DFT results

Ta(110) with 3.3 F per nm² on its terrace, etch step *TaO + *F → TaOF(g) (the Ta is an adatom, and takes F from the terrace), 1.23 nm² cell
functional: RPBE//r2SCAN+rVV10
remark: not checked against measurements
net reaction energy after product desorption: 3.73 eV
reaction energy to the adsorbed products, before desorption: -0.40 eV
reaction energy of the product desorption step: 4.13 eV
ΔE$_{r}$ to the lowest-energy adsorbed product found: -1.02 eV
energy to desorb the gaseous product from its lowest-energy adsorbed form found: 4.75 eV

clean Al(111) surface, band of the Al-Mo stretch of Mo bonded to three Al, two Cl and two O (mixed with the motion of the slab's own bonds; one mode per cell) at the reacting site after the step MoO2Cl2 → MoO2Cl* + Cl*, 1.1 nm² surface cell
functional: PBEsol
remark: not checked against measurements; the product may have lower forms; less sure, as it couples to atoms that were held
integrated IR absorption intensity per cell, polarised along the surface normal: 0.4 km/mol